[HSE06 on r2SCAN geometries] Si (silicon) (Fd-3m), H interstitial at the Lomer dislocation, Burgers vector 1/2⟨110⟩, line along ⟨110⟩, glide plane (001), core structure: 5/7 ring, one defect per 15.4 Å of line (remark: not checked against measurements; the crystal between the cell's cores is strongly sheared): most stable charge state (at the core, Fermi level at mid-gap) = 0.00 e, most stable charge state (in the bulk, Fermi level at mid-gap) = 1 e, transition level above the bulk valence band (+1/0, at the core) = 0.46 eV, transition level above the bulk valence band (+1/-1, in the bulk) = 0.81 eV